{"compound": "Mo3Al", "space_group": "Pm-3n", "system": "potassium atom occupying a molybdenum lattice site, rich limits set by the pure elements or spontaneous vacancies, ignoring other compounds", "method": "RPBE on r2SCAN geometries", "remark": "not checked against measurements", "solution energy (Mo-rich, K from bulk K) [eV]": 7.10, "solution energy (Al-rich, K from bulk K) [eV]": 6.79}
{"compound": "TiSi", "space_group": "Pnma", "system": "Cd on Ti's site", "method": "DFT (r2SCAN)", "remark": "not checked against measurements", "solution energy (against bulk Cd and bulk Ti) [eV]": 3.99}
{"compound": "OsAl", "space_group": "Pm-3m", "system": "Pd on Al's site", "method": "optB86b-vdW on r2SCAN geometries", "remark": "not checked against measurements", "solution energy (against bulk Pd and bulk Al) [eV]": 2.02}
{"compound": "amorphous phase of TiSi2O6", "system": "one HCl molecule, at one cell's lowest site, centred 3.12 Å from the nearest atom of the undisturbed glass, closest contact H to O 2.18 Å", "method": "rev-vdW-DF2 on r2SCAN+rVV10 geometries", "remark": "not checked against measurements; a learned potential made the glass; bonds of the glass change; for the intact gas, which may also react with the glass; counted from a lower form of the glass", "solution energy (from the free gas, negative if bound) [eV]": -0.37}
{"compound": "PtAl2 (platinum dialuminide)", "space_group": "Fm-3m", "system": "zirconium atom occupying an aluminum lattice site", "method": "DFT (r2SCAN)", "remark": "not checked against measurements", "solution energy (against bulk Zr and bulk Al) [eV]": 0.47}
{"compound": "amorphous phase of Ga2O3", "system": "one triplet O2 molecule, at one cell's lowest site, centred 2.13 Å from the nearest atom of the undisturbed glass, closest contact O to O 2.50 Å", "method": "PBE0-D3(BJ) on r2SCAN+rVV10 geometries", "remark": "not checked against measurements; a learned potential made the glass; bonds of the glass change; the search can miss sites where the gas takes an electron or reacts", "solution energy (from the free gas, negative if bound) [eV]": 0.89}
{"compound": "Ta", "space_group": "P42/mnm", "system": "Fe on Ta's site, the lowest of the inequivalent sites", "method": "DFT (r2SCAN)", "remark": "not checked against measurements", "solution energy (against bulk Fe) [eV]": 0.18}
{"compound": "Ta4N5", "space_group": "I4/m", "system": "F trapped at a vacancy of N, the lowest of the inequivalent N sites, F next to 4 Ta and 12 N, including the vacancy's formation, F taken from HF with release of H2, removed N referred to the pure element", "method": "r2SCAN+rVV10 on rescaled r2SCAN geometries", "remark": "not checked against measurements", "solution energy (without zero-point energy) [eV]": 2.66, "solution energy (with zero-point energy from r2SCAN) [eV]": 2.59}